DFT results

formula & symmetry & system & theory & remark & result \\
\hline
LaCoZnGa2 & I-4m2, No. 119 & - & r2SCAN & - & electronic density of states near the Fermi level (within about 0.2 eV) 0.470 states/eV per atom; spin polarization near EF -1.93 %; largest local spin magnetic moment μ_spin 1.786 Bohr magnetons \\
Cd2SnPbGe2P2As2 & P1, No. 1 & (100) biaxial strain, ε = -0.8% & r2SCAN & - & longest P–X distance (X = first-shell neighbor) 2.707 Å; strain along the (100) plane normal 0.589 % \\
LiAg3HfSe4 & P-43m, No. 215 & - & PBEsol & - & E_f -0.7 eV atom⁻¹ \\
BTeF & R3m, No. 160 & - & HSE06+D3(BJ) & - & calculated minimum direct band gap 3.496 eV \\
MgYCo4 & F-43m, No. 216 & - & r2SCAN & - & average volume per atom 14 Å^3/atom \\
ZnInAlS4 & I-4, No. 82 & +3% equibiaxial strain in (100), other strain components zero & PET-OMat-S (machine-learned potential) & - & ΔE vs. the undeformed cell 10.96 meV per atom; mean biaxial stress (tension positive) 2.377 GPa \\
MgIn2HfO6 & R3, No. 146 & - & r2SCAN & doubtful & harmonic mean of the directional hole effective masses 2.610 m_e \\
TaRuPtCu & Pmmm, No. 47 & - & MACE-MPA-0 (machine-learned potential) & - & lowest zone-center optical phonon frequency (negative if imaginary) 105.0 cm-1 \\
Cd3ZnSe2Te2 & Amm2, No. 38 & - & HISS & - & average volume per atom 30 Å^3/atom \\
RuAs4 & P-1 & - & HSE06 & - & average volume per atom 19 Å^3/atom \\
Ta2VCN2 & Cm & - & PBEsol & - & average volume per atom 10 Å^3/atom \\
ZrTi2Ag3Zn3In3 & Cmm2, No. 35 & - & PBEsol & - & mass density 8.375 g/cm³; avg. NN distance rNN 2.762 Å; lattice constant a 4.250 Å; unit-cell edge length b 12.79 Å; c 7.667 Å; avg. distance from Ti to its 12 NNs 2.928 Å \\
Cd4HgSe2Te3 & R3m, No. 160 & - & PET-MAD-S 1.6+D3(BJ) (machine-learned potential) & without LO-TO splitting & highest Γ-point phonon frequency 183 cm-1 \\
Al3Ni2 & Immm & -2% biaxial strain in the (100) plane & r2SCAN & - & lowest zone-center optical phonon frequency (negative if imaginary) 104.6 cm-1 \\
NaLa2TaSO5 & Pc, No. 7 & - & r2SCAN & doubtful & harmonic mean of the directional hole effective masses 1.995 m_e \\
Ta5MoN6 & P-62m, No. 189 & - & optB88-vdW & doubtful: it includes the strain energy of another functional's geometry & E_f -1.2 eV atom⁻¹ \\
Co2LiSn & Fm-3m, No. 225 & in the Co2FeSn lattice & r2SCAN & - & magnetic moment 0.0 Bohr magnetons per atom \\
EuZnSi & P63/mmc & - & PBEsol & - & lowest zone-center optical phonon frequency (negative if imaginary) 90.13 cm-1 \\
InAl3P3As & P3m1, No. 156 & - & HSE06 & - & calculated minimum direct band gap 2.354 eV \\
Ag3Te2 & P-3m1, No. 164 & - & HISS & - & calculated Eg 0.0 eV \\
AlGa2PAs2 & I-4m2, No. 119 & under uniaxial strain of +2% in the [100] direction & PBEsol & doubtful & low-frequency dielectric constant 13 \\
GaSeF & P21/m, No. 11 & - & rVV10 & - & lowest zone-center optical phonon frequency (negative if imaginary) 53.76 cm-1 \\
Hf6MoWCo4 & I4/mmm, No. 139 & - & PBEsol & - & K0 177 GPa \\
BeHgZn3S3Te2 & Cm, No. 8 & - & r2SCANh & - & average volume per atom 23 Å^3/atom \\
CsHSe3 & P21, No. 4 & - & PBE0 & - & calculated Eg 2.8 eV \\
RuAu3 & Pm-3m, No. 221 & - & HSE06 & - & K0 180 GPa \\
Li2BaI4 & C2/m, No. 12 & - & HSE06 & - & E_f -1.7 eV atom⁻¹ \\
MgAsO3 & R-3, No. 148 & - & r2SCAN+D4 & - & harmonic mean of the directional hole effective masses 2.065 m_e \\
Hf4ZnAlN2 & P-6m2, No. 187 & - & r2SCAN & - & lattice constant a 3.203 Å; c 14.01 Å; mass density 11.13 g/cm³; avg. NN distance rNN 2.401 Å \\
SrO2 & Cmcm, No. 63 & (001) biaxial strain, ε = +2% & r2SCAN & - & low-frequency dielectric constant 7 \\
TaNiSb & P63/mmc & - & PET-OMat-S (machine-learned potential) & - & lowest zone-center optical phonon frequency (negative if imaginary) -60.66 cm-1 \\
ZnAsS3 & C2/m, No. 12 & +1.5% equibiaxial strain in (001), other strain components zero & HSE06+D3 & without LO-TO splitting & highest Γ-point phonon frequency 434 cm-1 \\